Computed values

Crystal	Symmetry	Case	Theory	Remark	Result
Ti$_{2}$V$_{4}$O$_{9}$	P$\bar{3}$c1, trigonal	-	r2SCAN	-	crystal density 4.84 g/cm^3; ΔE vs. competing phases -13 meV atom⁻¹; cohesive energy 6.47 eV per atom
Cr$_{2}$UO$_{6}$	P$\bar{3}$1m, trigonal	-	r²SCAN+U	-	reaction energy for O$_{2}$ evolution 1.52 eV per molecule; relative mass loss Δm/m$_{0}$ for the first O$_{2}$ release step 1.8 %
NaNbO3	Pna21	-	G₀W₀@r²SCAN (with r²SCAN's spin-orbit coupling added)	-	calculated direct bandgap E$_{g}$,dir (G0W0 with SOC) 4.13 eV; calculated direct QP gap minus fundamental QP gap (G_0W_0, SOC included) 0.00 eV
Mg2TaN3	C2/m	-	HSE06	-	calculated smallest direct gap 2.54 eV; calculated band gap including spin-orbit coupling 2.11 eV
(0 1 0) Y$_{2}$Te$_{5}$ surface	Cmcm, orthorhombic	-	r2SCAN	on (010), next to Te	r2SCAN CH$_{4}$(g) dissociative chemisorption barrier 3.321 eV; r2SCAN dissociative adsorption energy of CH$_{4}$ (adjacent fragments) 1.67 eV; CH$_{4}$ dissociation TS energy (r2SCAN) 3.32 eV
Cs$_{2}$HfO$_{3}$	Cmcm, orthorhombic	-	HSE06	-	calculated smallest direct gap 5.40 eV; calculated band gap including spin-orbit coupling 5.35 eV; crystal density 6.27 g/cm^3; ΔE vs. competing phases -59 meV atom⁻¹
MgPd$_{2}$Ag	I4/mmm, tetragonal	neutral Pd vacancy defect	PBEsol	-	change in net magnetic moment per vacancy 0.00 μ_B
SrBi$_{2}$Se$_{4}$	R$\bar{3}$m, rhombohedral	-	r²SCAN+rVV10	-	average volume per atom 29.5 Å³/atom
MnCo2Al8	Cmmm	no spin	r2SCAN	-	heat of formation -0.12 eV per atom
Sc$_{2}$Ti$_{2}$O$_{7}$	C2/m, monoclinic	-	r²SCAN+D4	-	heat of formation -3.61 eV per atom
(0 1 2) ordered KTe$_{0.5}$S$_{1.5}$ surface	P2$_{1}$/c, monoclinic	-	r²SCAN+rVV10	-	E$_{surf}$ 0.27 J/m^2
Mg$_{2}$ZnSeS$_{2}$	Cmc2$_{1}$, orthorhombic	-	r²SCAN+rVV10	-	magnetization M 0.00 Bohr magnetons per atom